Computed values

Formula & Space group & Case & Method & Remark & Result \\
\hline
SnGe8C & Cm & - & DFT (r2SCAN) & - & V/N 21 Å³/atom \\
Ti5AuIn4 & P4/mmm & neutral In antisite on the Ti site (In_{Ti}) (site 2 of 3), 40-atom supercell, elemental reference states & DFT (PBEsol) & - & energy of formation 0.9 eV \\
Ge2PtS2Te2 & C2/m & - & r2SCAN+D3(BJ) & doubtful: the gap is so narrow that the bands may be inverted & hole eff. mass (directional harmonic avg.) 0.459 m_e \\
Ti3Si5C8 & Pm & neutral Ti vacancy (V_{Ti}) (site 1 of 3), 32-atom supercell, elemental reference states & optB88-vdW & doubtful: it includes the strain energy of another functional's geometry & energy of formation 3.4 eV \\
B-divanadium pentoxide & C2/c & Ir incorporated on the vanadium sublattice (Ir_{V}), sublattice concentration 1/8 & mBEEF & - & total spin magnetic moment of the cell 2 μB; maximum site-projected spin moment 0.909 μB \\
CeTeCl & P4/nmm & (100) surface, 6.6 Å film & PBEsol+D3(BJ) & - & magnetic moment 0.3 Bohr magnetons per atom \\
La3In2Ga2 & C2/m & (010) surface, slab thickness = 8.3 Å & DFT (PBEsol) & - & surface formation energy 1.0 J/m² \\
Rb2TeBr4I2 & I4/m & neutral Te antisite on the I site (Te_{I}), supercell size: 36 atoms & r2SCAN+rVV10 & - & total spin magnetic moment of the cell 1 μB; maximum site-projected spin moment 0.476 μB \\
Y4ScAg5 & P4/mmm & - & DFT (LDA) & doubtful: it includes the strain energy of another functional's geometry & heat of formation -0.4 eV atom⁻¹ \\
HfPdSi & P2_1/m & neutral Hf vacancy (V_{Hf}) (next to 5 Hf, 5 Pd and 5 Si), supercell size: 36 atoms & HISS & - & D(E) averaged from about 0.4 eV below to about 0.4 eV above E_F 0.228 states/eV per atom \\
CaRuNiSi2 & I-4m2 & (100) surface, 4.0 Å film & hybrid DFT (HSE06) & doubtful & D(E) averaged from about 0.2 eV below to about 0.2 eV above E_F 0.427 states/eV per atom \\
PdAg5Sn2 & P3m1 & - & hybrid DFT (HSE06) & - & D(E) averaged from about 0.2 eV below to about 0.2 eV above E_F 0.288 states/eV per atom \\
AgGaOS & P2_1/c & (001) surface, slab thickness = 5.8 Å & hybrid DFT (HSE06) & - & theoretical E_g (direct) 3.248 eV \\
Fe3GaGe2 & P6/mmm & neutral Ge vacancy (V_{Ge}), supercell size: 36 atoms & DFT (r2SCAN) & - & D(E) averaged from about 0.4 eV below to about 0.4 eV above E_F 0.470 states/eV per atom; spin polarization ratio near the Fermi energy -25.46 %; total spin magnetic moment of the cell 37.51 μB; maximum site-projected spin moment 2.443 μB \\
Y3Ru4Bi & C2/m & - & DFT (r2SCAN) & - & D(E) averaged from about 0.4 eV below to about 0.4 eV above E_F 0.591 states/eV per atom \\
HfTi2Zn3 & P4/mmm & (110) surface, slab thickness = 8.9 Å & DFT (r2SCAN) & - & work function 4.2 eV \\